Calculated properties

AlSeSi (space group R-3m, No. 166) was studied in AFQMC on cohesion (with the RPA's size correction), where its cohesive energy from auxiliary-field quantum Monte Carlo equals 4.27 eV/atom and its fraction of the cohesive energy due to electron correlation equals 36 %.
Cs<sub>3</sub>F<sub>6</sub>Tl (space group I4/mmm, No. 139) was studied in AFQMC on cohesion (with the RPA's size correction), where its cohesive energy from auxiliary-field quantum Monte Carlo equals 3.51 eV/atom and its fraction of the cohesive energy due to electron correlation equals 35 %.
F<sub>6</sub>GaLiTl<sub>2</sub> (space group Fm-3m, No. 225) was studied in AFQMC on cohesion (with the RPA's size correction), where its cohesive energy from auxiliary-field quantum Monte Carlo equals 4.018 eV/atom and its fraction of the cohesive energy due to electron correlation equals 34 %.
S<sub>4</sub>SnSr<sub>3</sub> (space group Pmmm, No. 47) was studied in AFQMC on cohesion (with the RPA's size correction), where its cohesive energy from auxiliary-field quantum Monte Carlo equals 4.53 eV/atom and its fraction of the cohesive energy due to electron correlation equals 33 %.
CaF<sub>6</sub>Sr<sub>2</sub> (space group Immm, No. 71) was studied in AFQMC on cohesion (with the RPA's size correction), where its cohesive energy from auxiliary-field quantum Monte Carlo equals 5.365 eV/atom and its fraction of the cohesive energy due to electron correlation equals 23 %.
BaMg<sub>2</sub>O<sub>8</sub>P<sub>2</sub> (space group R-3, No. 148) was studied in AFQMC on cohesion (with the RPA's size correction), where its cohesive energy from auxiliary-field quantum Monte Carlo equals 5.62 eV/atom and its fraction of the cohesive energy due to electron correlation equals 34 %.